DFT results

Within r2SCAN, Si substituting for Co at the coincidence interface of Si-terminated CoSi2(111) with Ti(0001) (one antisite atom per 0.86 nm², matched at 7:12 surface cells, rotated by 10.9°, Ti strained by -2.2% and -2.2%) (remark: not checked against measurements; an idealized interface, with no sites tried inside the Ti; the partner has distorted; the fracture surfaces are metastable; the host has moments that may be an artifact; the interface was relaxed in a higher electronic state; the conductor would break within itself first) is found to have a free-surface segregation energy from a substitutional site in bulk CoSi2 (negative if bound) (antisite atom on the Ti fracture surface) of -2.48 eV.

Within r2SCAN, a Zn atom (with a share of the trapped electrons; neighbours O at 1.98, 1.99 and 2.17 Å; nearest metal In at 2.57 Å; 1.68 Å from the defect) at an O vacancy (charge 0; the missing O was bonded to 3 In and 1 Zn; nearest metals In at 1.7 Å, Zn at 1.7 Å, In at 2.3 Å, In at 2.6 Å and Ga at 3.6 Å) in am-InGaZnO₄ (remark: such values missed their lab check; a learned potential made the glass) is found to have a nuclear quadrupole coupling constant C_Q of ⁶⁷Zn of 23.2 MHz and a η (EFG) of 0.15.

the first intermediate in the aqueous oxidation of the Si-H bond of Si(OH)F2-H by peracetic acid (3 further explicit waters, etchant at 1 mol/L, multistep oxidation; at this point: adduct) was studied in ωB97M-V/SMD//B3LYP-D4, where its Si–H(leaving group) Wiberg bond index equals 0.83, its q_IAO(central Si) equals 1.72 e and its IAO-derived partial atomic charge on the H being displaced equals -0.25 e.

Vanadium at a substitutional site in Si (in its lowest form at each charge) was studied in r2SCAN, where its defect relaxation volume in charge state -1 at EF = E_VBM equals 5.7 Å3, its relaxation volume ΔV_rel of the -1 charge state, Fermi energy at the conduction band edge equals 8.5 Å3, its linear strain dependence of the formation energy under in-plane biaxial tension on (001), defect charge -1, Fermi level pinned at the valence band edge equals -44 meV/% and its formation energy change per unit tensile strain under [110] uniaxial stress, q = -1, EF at the valence band maximum equals -20 meV/%.

Within rev-vdW-DF2//r2SCAN+rVV10, the reaction H2O(g) → O(surface) + H2(g) on bare RuAl(110) following oxygen adsorption, 23.9 × 10¹⁴ cm⁻² O added (1.00 nm² cell) (remark: r2SCAN+rVV10 missed its lab check; a rebuilt layer, which a real surface needn't reach; r2SCAN+rVV10's magnetism here may be an artefact) is found to have a coverage-averaged reaction energy, 0 → this coverage of -1.37 eV.

Within rev-vdW-DF2//r2SCAN+rVV10, the reaction N-GaMe2* + H → N-GaMe* + CH4 (ligand's removal by a hydrogen atom; following N-H* + GaMe3 → N-GaMe2* + CH4; the grafted Ga is bonded to one N and one NH2 of the surface) on NH₂/H-terminated GaN(101̄0), with one NH₂ per surface Ga and one H per surface N (0.99 nm² cell) (remark: not checked against measurements; that state lies past the path's highest saddle) is found to have an adsorption energy before reaction (negative if bound) of -0.06 eV.

The (V_Si–P_Ge) defect complex in zinc-blende GeSi (F4̄3m) (an ordered alloy, charge -2, spin 1/2, about Cs symmetry, nucleus: Si with 4 Ge at 2.41 to 2.47 Å, 2.47 Å from the atom with the most spin, mean of 2 alike) was studied in DD-PBE0 on HSE06 geometries (remark: the isotropic part lacks core polarization), where its ²⁹Si isotropic hyperfine coupling constant equals -51.6 MHz and its ²⁹Si anisotropic hyperfine parameter b (with A∥ = a + 2b) equals -6.87 MHz.

CH₃CO* → CH₃* + CO* on Mo(321) was studied in rev-vdW-DF2 (remark: this method missed its lab check), where its ETS − EIS, with the adsorbed reactant as initial state equals 1.27 eV.